Calculations on aqueous [Sb(C6H4O2)(OH)2]⁻ (seesaw, singlet, ligand bound by 2 phenolic O; ligand, in any protonation state: catecholate) with ωB97M-V/SMD//B3LYP-D4 with 12 explicit outer waters yield a net intrinsic atomic orbital charge of the outer-sphere water molecules of -0.42 e.
Calculations on the isolated neutral S–Ni diatomic system (different orbitals for different spins, lowest state found) with scalar-relativistic r²SCAN yield a number of excess majority-spin electrons at a distance of 0.6 Å of 0.00, a number of excess majority-spin electrons at a distance of 0.7 Å of 0.00, a number of excess majority-spin electrons at a distance of 0.8 Å of 0.00, a number of excess majority-spin electrons at a distance of 0.9 Å of 0.00, a number of excess majority-spin electrons at a distance of 1 Å of 2 and a number of excess majority-spin electrons at a distance of 1.1 Å of 2.
With harmonic transition-state theory on optB88-vdW//rev-vdW-DF2, we obtain for Al(C₂H₅)Cl* dissociation into AlCl* and C₂H₅* on the Al/Rh-terminated RhAl(110) surface (remark: the same calculation in rev-vdW-DF2 missed its lab check on barriers) a log10 of the rate constant of the forward reaction in s⁻¹ at 200 °C of 6.7, a log10 of the rate constant of the forward reaction in s⁻¹ at 300 °C of 7.6, a log10 of the rate constant of the forward reaction in s⁻¹ at 400 °C of 8.3 and a log10 of the reverse rate constant in s⁻¹ at 300 °C, per site at unit coverages of 8.8.
Calculations on gaseous GaCl2(NEt2) (name: dichloro(diethylamido)gallium) with ωB97X-D3(BJ) yield a Ga(center)–Cl(ligand) distance of 2.125 angstrom, an internuclear separation R(Ga–N) of 1.792 angstrom, a Cl–Ga–Cl interatomic angle of 119 ° and a θ(Cl–Ga–N) of 121 °.
Calculations on the reaction O-H* + Ru(EtCp)2 → O-Ru(EtCp)* + EtCpH (Ru(EtCp)2 = bis(ethylcyclopentadienyl)ruthenium) at a full inhibitor layer of aniline (bound by aniline + OH* → C6H6N* + H2O; 3.9 per nm²), less one molecule per cell, on amorphous Ta2O5 with 4.7 OH per nm² (1.27 nm² cell, gas at 10 Pa) with transition-state theory on optB88-vdW//r²SCAN+rVV10 (remark: not checked against measurements; crowded by its periodic images; from a constrained structure, not a true saddle; one patch of a glass that a learned potential made; the product can fall back, so it assumes a further step that takes 1 s; the slab has a lower form; with estimated vibrations) yield a log₁₀ of the net reaction rate per surface site (s⁻¹) at 150 °C, side reactions ignored of -15.3, a log₁₀ of the net reaction rate per surface site (s⁻¹) at 250 °C, side reactions ignored of -13.3 and a log₁₀ of the net reaction rate per surface site (s⁻¹) at 350 °C, side reactions ignored of -10.4.
Calculations on gaseous InMe(iPr) (name: isopropyl(methyl)indium) with ωB97M-V//ωB97X-D3(BJ) yield an In 5p weight in the hole orbital created by vertical ionization of 39 %, a C 2p weight in the hole orbital created by vertical ionization of 23 %, an In 5s weight in the hole orbital created by vertical ionization of 23 %, a H 1s weight in the hole orbital created by vertical ionization of 5 %, a fraction of the orbital vacated by vertical ionization not spanned by the occupied free-atom shells of 6 % and a root-mean-square radius of the orbital emptied on vertical ionisation of 2.1 angstrom.
Calculations on Al on Ge's site in Ge4Se3S (P-1) (an ordered alloy, on the 2i site with 1 S + 2 Se neighbours at a mean 2.53 Å) with HSE06 (remark: not checked against measurements) yield a maximum stable charge state of 1 e and a lower end of the stable charge-state range of -1 e.
Calculations on the aqueous cleavage of the Si-O bond of Si(NH2)(OH)2-OSiH3 (a cluster model of silicon oxynitride) by water (3 further explicit waters, in pure water, associative path) with ωB97M-V/C-PCM//B3LYP-D4 (remark: this method missed its lab check; the change with temperature is unreliable; probably overstates the barrier, as another protonated group would leave first) yield a decadic logarithm of the Eyring–Polanyi rate per bond in s⁻¹ at 80 °C in neat water of 1.9 and a decadic logarithm of the Eyring–Polanyi rate per bond in s⁻¹ at 160 °C in neat water of 2.2.
Calculations on an N vacancy near the interface of Si3N4 on Si(001) (0.1 Å into the Si from interface 1, total charge +2, reaction: H in the N vacancy → the vacancy + H on a nearby anion) with HSE06 + transition-state theory with a kT/h prefactor (remark: one path at one site in one model; the products have a lower arrangement; not checked against measurements) yield a log10(k_reverse [s⁻¹]) at 125 °C, incl. ZPE of -1.4 and a log10(k_reverse [s⁻¹]) at 400 °C, incl. ZPE of 4.7.
With r²SCAN + transition-state theory with r²SCAN vibrations, we obtain for Al₃Zr (#221) (stoichiometric composition) (remark: this method missed its lab check on diffusion in compounds; a lower path may exist) an Ea of the net-transport (non-tracer) diffusivity of Al at 300 °C of 1.66 eV, a base-10 logarithm of the net-transport diffusion coefficient of aluminum, as distinct from its tracer value, in cm²/s at 100 °C of -24.5, a base-10 logarithm of the net-transport diffusion coefficient of aluminum, as distinct from its tracer value, in cm²/s at 300 °C of -16.7, a base-10 logarithm of the net-transport diffusion coefficient of aluminum, as distinct from its tracer value, in cm²/s at 400 °C of -14.5, a D0 of Al for net transport (not tracer diffusion) of 0.008 cm²/s and a Va of D_Al (net-transport diffusivity, not tracer) of 0.92 atomic volumes.
Calculations on a Mg-on-Zn substitution (Mg_{Zn}) in ZnInGaO₄ (#160) (each chemical potential set to the energy per atom of the pure element) with rev-vdW-DF2 with HSE06 band edges (remark: not checked against measurements) yield a formation energy with the Fermi level at midgap of -2.65 eV and a favoured charge state with the Fermi energy at the middle of the band gap of 0.00 e.
With PBEsol on r²SCAN geometries, we obtain for P_As at the (111) CTB in InAs (#216) (rotation-type twin, total supercell charge 0) (remark: not checked against measurements) a segregation energy at the site closest to the fault plane (negative = bound) of 0.001 eV and a segregation energy at the lowest-energy site near the fault (negative = bound) of -0.001 eV.
With r²SCAN+rVV10, we obtain for a Ga atom (bonded to 3 C, and to 2 Ru and Al of the surface) of intact adsorbed GaMe3 on clean (110)-oriented RuAl surface (coverage 1.00 × 10¹⁴ cm⁻²) (remark: at best metastable, as a reacted form is lower) a shortest Ga–C bond of 1.98 angstrom, a longest Ga-C bond distance of 2.26 angstrom, a shortest Ga–Ru bond length to the surface of 2.56 angstrom, a longest adsorbate–surface Ga–Ru bond of 2.63 angstrom, a d(Ga–Al_surf) of 2.66 angstrom and a height z (z = 0 at the top heavy atom of the adsorbate-free surface) of 2.2 angstrom.
Calculations on the etch step (*Si)2(*SiBr)SiBr + H(g) → Si-H-Si, with the radical bridging the two atoms whose bond has parted (H• breaking the Si-Si back bond) on Si(100)-(2×1), with one Br on each dimer atom (1.18 nm² cell) with HSE06-D3(BJ)//r²SCAN+rVV10 with a ωB97M-V cluster correction (remark: r2SCAN+rVV10 missed its lab check on barriers; semilocal DFT tends to lower or remove radicals' barriers; the saddle covers only a later part of the step) yield a forward activation energy, relative to the initial state (IS) of 0.16 eV and an apparent activation barrier relative to the separated reactants of -0.33 eV.
Calculations on the aqueous equilibrium [Ce(H3SiO4)(H2O)7]²⁺ ⇌ [Ce(H3SiO4)(OH)(H2O)6]⁺ + H⁺ (ligand, in any protonation state: silicate) with LC-ωPBE-D3(BJ)/SMD//B3LYP-D4 with no outer waters and a literature proton hydration energy (remark: the same calculation in ωB97M-V/SMD missed its lab check; the method's mean absolute error on like measurements is 4.1 log units) yield an acid ionization constant (pK_a) at 25 °C of 11.7.
With HSE06 (relaxed in HSE06), we obtain for Cl interstitial in amorphous In-Zn-O (In:Zn = 1:2) (EF = E_CBM, with respect to ½Cl₂, site geometry at charge -1: chloride ion, d(Cl–Zn) = 2.26 and 2.58 Å) (remark: a learned potential made the glass; not checked against measurements; one site in one model; includes a lasting rearrangement of the glass) a defect formation energy, q = -1 of -0.71 eV.
Calculations on an In atom (bonded to 5 O at 2.07 to 2.21 Å) in amorphous InGaZnO_x (In/Ga/Zn molar ratio 2/1/1) (non-defective cell, melt-quench realization 2) with r²SCAN with semicore states (remark: such values missed their lab check, which had only other elements; a learned potential made the glass) yield a C_Q(¹¹⁵In) of -217 MHz.
Calculations on SiH(CH₃)₃ + N₂H₄ → Si(CH₃)₃(NHNH₂) + H₂ (gas-phase protonolysis) with r²SCAN-D4//ωB97X-D3(BJ) (remark: the same calculation in ωB97M-V missed its lab check on activation energies) yield an activation enthalpy at 298 K relative to the separated reactants on the singlet surface of 148.5 kJ/mol.
With RPBE//rev-vdW-DF2, we obtain for Mo((CH3)3CN)2(N(CH3)2)2 adsorbed on Mo(110) precovered with 24.0 B per nm² (1.75 nm² cell) (remark: the same calculation in rev-vdW-DF2 missed its lab check on clean surfaces; the search may have missed a lower arrangement of the layer; it binds differently on the clean surface) a weakening of adsorption relative to the clean surface (positive if weaker) of -0.61 eV.
With LDA, we obtain for Mo-doped antipolar o-HfO₂ (Pbca) with 12.5% Mo and 6.25% compensating vacancies, both as fractions of the cation sites (zero external stress, random alloy modelled by one Hf₂₆Mo₄O₆₄ SQS) (remark: not checked against measurements) an energy referenced to the polar Pca21 structure of -4.8 meV per formula unit.
With HSE06 on r²SCAN geometries, we obtain for an O atom (bonded to 3 In and 1 Ga; 3.04 Å from the defect) at interstitial H (charge -1; as H on metal; nearest metals In at 1.8 Å, In at 2.2 Å, In at 2.5 Å, In at 3.0 Å and In at 3.2 Å) in In-Ga-O in the amorphous phase (In:Ga at. ratio 2:1) (remark: such values missed their lab check; a learned potential made the glass; usually not the lowest form at this charge; includes a lasting rearrangement of the glass) a ¹⁷O quadrupole coupling C_Q (eQV_zz/h) of 3.09 MHz.
With transition-state theory on r²SCAN+rVV10, we obtain for HfCl4 adsorbed on a full inhibitor layer of pyrrole (bound by pyrrole → C4H4N* + ½ H2; 4.7 per nm²), less one molecule per cell, on bare tungsten(110) (lateral cell area: 1.48 nm²) (remark: not checked against measurements; with estimated vibrations) an Arrhenius E_des for intact molecular desorption at 250 °C of 1.49 eV, a log10(ν_des / s⁻¹) for desorption of the intact molecule at 250 °C of 18.3, a log10 of the rate coefficient for molecular desorption in s⁻¹ at 150 °C of 0.6, a log10 of the rate coefficient for molecular desorption in s⁻¹ at 250 °C of 4.0 and a log10 of the rate coefficient for molecular desorption in s⁻¹ at 350 °C of 6.3.
Calculations on the decomposition of adsorbed CH₃C(CH)CH₂ to adsorbed CH₃C(CH)CH and adsorbed H on the silicon-terminated (101̄1) face of hexagonal MoSi₂ with harmonic transition-state theory on r²SCAN+rVV10//rev-vdW-DF2 (remark: the same calculation in rev-vdW-DF2 missed its lab check on barriers) yield a log10 of the rate constant of the forward reaction in s⁻¹ at 200 °C of 7.1, a log10 of the rate constant of the forward reaction in s⁻¹ at 300 °C of 8.1, a log10 of the rate constant of the forward reaction in s⁻¹ at 400 °C of 8.8 and a log10 of the reverse rate constant in s⁻¹ at 300 °C, per site at unit coverages of 3.1.
Calculations on dissociative electron attachment to gas-phase CH₃CHF yielding CH₃CH⁻ + F (parent molecule: 1-fluoroethyl radical) with PBE0-D3(BJ)//ωB97X-D3(BJ) (remark: not checked against measurements) yield a reaction threshold energy from thermochemistry at 0 K of 4.94 eV.